the reaction WO2(CH3)Cl* → WO2Cl* + CH3* on W(110) | rev-vdW-DF2 (remark: an earlier saddle may be higher; the saddle is mainly another motion than the bond's breaking) | d(W–C) at the transition state for the bond being cleaved 2.44 Å | TS imaginary mode frequency with a frozen slab (absolute value) 47 cm⁻¹ | q<sub>ads</sub>(TS), net Bader charge -1.61 e | zero-point vibrational energy correction to the forward reaction barrier -0.03 eV